With HSE06, we obtain for tin tantalum oxide (Sn₂Ta₂O₇) [Cmc2₁] an E_form of -2.25 eV per atom. With HSE06, we obtain for dysprosium titanium tin oxide (Dy₄Ti₃SnO₁₄) [R-3m] (remark: 4f levels left out) a calculated VBM–CBM gap of 4.74 eV. Calculations on magnesium tin tantalum nitride (Mg₁₅SnTa₈N₂₄) [P1] with r2SCANh yield a calculated band gap including spin-orbit coupling of 2.12 eV, a volumetric mass density of 5.86 g/cm3 and a decomposition energy ΔE_d (compound minus competing phases) of 108 meV atom⁻¹. Calculations on Y2PtS [Cmcm] with r2SCAN yield an E_form of -1.80 eV per atom. Calculations on tantalum telluride (Ta₂Te₃) [C2/m] with vdW-DF-cx yield a volumetric mass density of 9.65 g/cm3, a decomposition energy ΔE_d (compound minus competing phases) of -10 meV atom⁻¹ and a Fermi-level density of states of 0.47 per eV per atom. With HSE06, as a correction to r2SCAN+rVV10, we obtain for a (100)-oriented surface of Cd5 O1 S4 [I-4m2] an IP_HSE06 of 6.63 eV and a HSE06 electron affinity of 4.86 eV. Calculations on Ca2 S5 Sb2 [P2₁/c] with r2SCAN+U, scaled to measurement yield a r2SCAN+U-derived photon energy of Mn(II) emission of 1.81 eV. With r2SCAN, we obtain for yttrium uranium nitride (Y₅UN₆) [C2/m] a volume per atom of 14.5 Å3/atom. Calculations on As4 Be1 Cd1 Si2 [I-4] with HSE06 yield a calculated VBM–CBM gap of 1.80 eV. Calculations on magnesium tetraboride [Pnma] with HSE06 yield a calculated direct band gap of 1.10 eV. With r2SCAN, we obtain for sodium aluminum telluride (NaAlTe₂) [I4/mcm] a volumetric mass density of 4.30 g/cm3, a decomposition energy ΔE_d (compound minus competing phases) of 12 meV atom⁻¹ and a cohesive energy (E_coh) of 3.13 eV per atom. Calculations on scandium titanium oxide (Sc₂Ti₂O₇) [C2/m] with HSE06 yield a calculated VBM–CBM gap of 5.51 eV. Calculations on alpha-zinc metaphosphate with r2SCAN+U, scaled to measurement yield a r2SCAN+U-derived photon energy of Mn(II) emission of 1.96 eV. Calculations on a zinc-on-gallium substitution in copper beryllium gallium telluride (CuBe₂GaTe₄) [I-42m] with the study of a defect (r2SCAN, against HSE06's band edges) yield a defect formation energy (DFE) with E_F at the center of the band gap, under defect-favoring growth conditions of -0.13 eV. With r2SCAN, we obtain for As1 Te3 Zr3 [P2₁/m] a G of 37 GPa and a modulus of elasticity of 92 GPa. With r2SCAN+rVV10, we obtain for claudetite (arsenic(III) oxide) an exfoliation energy (E_exf) of 18.9 meV Å⁻².